DFT results

r²SCAN gives GaAlNAs in P2221 (+1% isotropic strain within the (010) plane) a largest Ga–ligand distance in the first coordination shell of 2.110 angstrom and a strain perpendicular to the (010) plane of -1.078 %.
r²SCAN gives Zr4Mo4Al3Ga in Amm2 (+2.4% biaxial strain in the (001) plane) a largest Ga–ligand distance in the first coordination shell of 2.864 angstrom and a strain perpendicular to the (001) plane of -1.289 %.
HSE06 gives LaGaSe2 in P21 (+2% biaxial strain in the (001) plane) a largest Ga–ligand distance in the first coordination shell of 3.397 angstrom and a strain perpendicular to the (001) plane of -0.927 %.
r²SCAN predicts that ordered Ga0.5Al0.5N in Pmn21 (-3% isotropic strain within the (001) plane) has a largest Ga–ligand distance in the first coordination shell of 1.937 angstrom and a strain perpendicular to the (001) plane of 1.478 %.
HSE06 gives ordered Ga0.75Al0.25Sb in Amm2 (under uniaxial strain of +2.4% in the [001] direction) a largest Ga–ligand distance in the first coordination shell of 2.673 angstrom and a mean strain normal to the load axis of -0.692 %.
r²SCAN gives ordered Sc0.25Ga0.5Al0.25N in Cmmm (+3% isotropic strain within the (010) plane) a largest Ga–ligand distance in the first coordination shell of 2.200 angstrom and a strain perpendicular to the (010) plane of -2.378 %.
r²SCAN gives ordered Sc0.25In0.5Ga0.25N in C2/m (-1.5% isotropic strain within the (010) plane) a largest Ga–ligand distance in the first coordination shell of 2.180 angstrom and a strain perpendicular to the (010) plane of 0.932 %.
r²SCAN gives GaInNAs in Pmn21 (-1% isotropic strain within the (001) plane) a largest Ga–ligand distance in the first coordination shell of 1.936 angstrom and a strain perpendicular to the (001) plane of 1.105 %.
r²SCAN predicts that ordered V5In0.5Ga0.5 in C2/m (+2% isotropic strain within the (100) plane) has a largest Ga–ligand distance in the first coordination shell of 3.159 angstrom and a strain perpendicular to the (100) plane of -1.804 %.
r²SCAN predicts that InGa6As5Sb2 in Imm2 (4.5 GPa) has a largest Ga–ligand distance in the first coordination shell of 2.562 angstrom and a relative volume variation of -5.972 %.
r²SCAN gives β-Ga2O3 (-1.5% isotropic strain within the (001) plane) a largest Ga–ligand distance in the first coordination shell of 2.057 angstrom and a strain perpendicular to the (001) plane of 0.942 %.
r²SCAN predicts that InGa3N4 in Pmm2 (at 8 GPa) has a largest Ga–ligand distance in the first coordination shell of 1.956 angstrom and a relative volume variation of -4.023 %.
r²SCAN gives ordered Al0.8Ga0.2N in Immm (-1.2% isotropic strain within the (001) plane) a largest Ga–ligand distance in the first coordination shell of 2.074 angstrom and a strain perpendicular to the (001) plane of 0.384 %.
r²SCAN predicts that ordered Ga0.25Al0.75N in Amm2 (under uniaxial strain of -1% in the [100] direction) has a largest Ga–ligand distance in the first coordination shell of 1.947 angstrom and a mean strain normal to the load axis of 0.235 %.
r²SCAN predicts that HfZr2Rh6Ga3 in Immm (at 7.5 GPa) has a largest Ga–ligand distance in the first coordination shell of 2.950 angstrom and a relative volume variation of -3.412 %.
r²SCAN predicts that ordered Ga0.75Al0.25As0.25Sb0.75 in Pmm2 has a largest Ga–ligand distance in the first coordination shell of 2.673 angstrom.
r²SCAN gives magnesium gallium silicide (Mg2GaSi) in Amm2 (under uniaxial strain of -2.25% in the [100] direction) a largest Ga–ligand distance in the first coordination shell of 2.933 angstrom and a mean strain normal to the load axis of 0.423 %.
r²SCAN gives ordered Ga1.5Al0.5NP in Cm (under uniaxial strain of +0.75% in the [010] direction) a largest Ga–ligand distance in the first coordination shell of 2.320 angstrom and a mean strain normal to the load axis of -0.174 %.
r²SCAN gives ordered In0.25Ga0.75As0.25Sb0.75 in Cm (1.5 GPa) a largest Ga–ligand distance in the first coordination shell of 2.930 angstrom and a relative volume variation of -2.561 %.
r²SCAN gives ordered In0.25Ga0.25Al0.5N in C2/m (2.5 GPa) a largest Ga–ligand distance in the first coordination shell of 2.159 angstrom and a relative volume variation of -1.024 %.
r²SCAN gives ordered Ga0.8Al0.2P0.8As0.2 in Imm2 (-0.8% isotropic strain within the (010) plane) a largest Ga–ligand distance in the first coordination shell of 2.421 angstrom and a strain perpendicular to the (010) plane of 0.438 %.
r²SCAN predicts that GaAlAsSb in Pmm2 (-0.5% biaxial strain in the (001) plane) has a largest Ga–ligand distance in the first coordination shell of 2.616 angstrom and a strain perpendicular to the (001) plane of 0.435 %.
r²SCAN predicts that yttrium scandium gallium nitride (YSc2GaN4) in Cmmm (-2.4% isotropic strain within the (001) plane) has a largest Ga–ligand distance in the first coordination shell of 2.219 angstrom and a strain perpendicular to the (001) plane of 1.468 %.
HSE06 predicts that ordered Ga0.25Al0.75P0.75Sb0.25 in Cm (2 GPa) has a largest Ga–ligand distance in the first coordination shell of 2.427 angstrom and a relative volume variation of -2.439 %.